First-principles data

| compound | symmetry | system | functional | remark | direction-averaged lattice thermal conductivity κ_lat at 300 K from the HSE06 phonon BTE [W/mK] | κL along the lowest-κ direction at 300 K (HSE06, BTE) [W/mK] | HSE06 Boltzmann-transport lattice thermal conductivity anisotropy (highest/lowest direction) at 300 K |
|---|---|---|---|---|---|---|---|
| Ca2V3O8 | C2/m, no. 12 | temperature: 300 | Boltzmann equation in the hybrid HSE06 | without scattering by spins, k-mesh untested | 5.12 | 4.72 | 1.21 |